Simulation summary

crystal, space group, experimental value, functional, result
YAg3Te3, R-3, -, r2SCAN+rVV10, density 6.94 g/cm³; energy relative to the most stable decomposition products 12 meV/atom; cohesive energy 3.68 eV/atom
tetragonal AlBe₄, I4/m, -, r²SCAN, density 2.12 g/cm³; energy relative to the most stable decomposition products 268 meV/atom; cohesive energy 3.49 eV/atom; DOS(EF) 0.29 per eV per atom
hexagonal S₈Ta₅, P6₃/mmc, -, r²SCAN, density 8.05 g/cm³; energy relative to the most stable decomposition products -8 meV/atom; cohesive energy 6.12 eV/atom; DOS(EF) 0.35 per eV per atom
tetragonal La₃MnN₅, I4/mcm, -, r²SCAN, density 6.81 g/cm³; energy relative to the most stable decomposition products -2 meV/atom; cohesive energy 5.57 eV/atom; DOS(EF) 0.36 per eV per atom
YAlGe, P63/mmc, -, r²SCAN, density 5.02 g/cm³; energy relative to the most stable decomposition products 61 meV/atom; cohesive energy 4.53 eV/atom; DOS(EF) 0.18 per eV per atom
orthorhombic BiO₅RbSr₂, Immm, -, r²SCAN, density 5.88 g/cm³; energy relative to the most stable decomposition products -26 meV/atom; cohesive energy 4.43 eV/atom
rhombohedral As₄Ge₃Zr, R3̄m, -, r²SCAN, density 6.20 g/cm³; energy relative to the most stable decomposition products 274 meV/atom; cohesive energy 3.72 eV/atom; DOS(EF) 0.51 per eV per atom
triclinic Cu₃K₂O₁₂Se₄, P1̄, -, r2SCAN+U, density 4.26 g/cm³; energy relative to the most stable decomposition products 12 meV/atom
orthorhombic FOV, Pnma, "FOV (rutile, P42/mnm): density = 4.41 g/cm³ (X-ray density, X-ray cell)", r2SCAN+U, density 3.92 g/cm³; energy relative to the most stable decomposition products 32 meV/atom
orthorhombic Ge₂Zr, Cmcm, -, r²SCAN, density 7.17 g/cm³; cohesive energy 5.11 eV/atom; DOS(EF) 0.259 per eV per atom
monoclinic Al₆Ba₃O₁₆Si₂, C2, -, GGA-PBEsol, density 3.66 g/cm³; energy relative to the most stable decomposition products 47 meV/atom
tetragonal Be₂GeN₄Zr, I4̄2m, -, r²SCAN, density 4.84 g/cm³; energy relative to the most stable decomposition products 182 meV/atom; cohesive energy 5.52 eV/atom
trigonal CdSnTe₂, P3m1, -, r2SCAN+rVV10, density 5.95 g/cm³; energy relative to the most stable decomposition products 46 meV/atom; cohesive energy 2.80 eV/atom
orthorhombic Hg₂K, Imma, "density = 7.95 g/cm³ (α, Hg2K type, orthorhombic)", r²SCAN, density 7.68 g/cm³; energy relative to the most stable decomposition products -15 meV/atom; cohesive energy 0.89 eV/atom; DOS(EF) 0.54 per eV per atom
cubic Mg₃S₄Zn, P4̄3m, -, r²SCAN, density 2.53 g/cm³; energy relative to the most stable decomposition products 35 meV/atom; cohesive energy 3.77 eV/atom
TiWSi4, P4/mmm, -, r²SCAN, density 6.96 g/cm³; energy relative to the most stable decomposition products 91 meV/atom; cohesive energy 5.56 eV/atom; DOS(EF) 0.29 per eV per atom
tetragonal Al₃B₂Li₅Te₁₀, I4̄, -, B3LYP, density 4.13 g/cm³
rhombohedral AsCaScSe, R3m, -, r²SCAN, density 4.25 g/cm³; energy relative to the most stable decomposition products 108 meV/atom; cohesive energy 4.73 eV/atom
rhombohedral B₄NScZr₂, R3m, -, r²SCAN, density 5.58 g/cm³; energy relative to the most stable decomposition products 67 meV/atom; DOS(EF) 0.10 per eV per atom
trigonal HfPt₃S₈, P3̄m1, -, r2SCAN+rVV10, density 7.05 g/cm³; energy relative to the most stable decomposition products 72 meV/atom; cohesive energy 4.85 eV/atom
Pb2LaMo3O12, P-1, -, r2SCAN+U, density 6.48 g/cm³; energy relative to the most stable decomposition products 16 meV/atom
K2Pd2Ge, R-3m, -, r²SCAN, density 3.58 g/cm³; energy relative to the most stable decomposition products 11 meV/atom; cohesive energy 3.06 eV/atom; DOS(EF) 0.52 per eV per atom
triclinic AgCs₂NbTe₄, P1̄, -, r2SCAN+rVV10, density 5.15 g/cm³; energy relative to the most stable decomposition products 31 meV/atom; cohesive energy 3.48 eV/atom
BeCdAs4, F222, -, r2SCAN+rVV10, density 5.52 g/cm³; energy relative to the most stable decomposition products 108 meV/atom; cohesive energy 2.99 eV/atom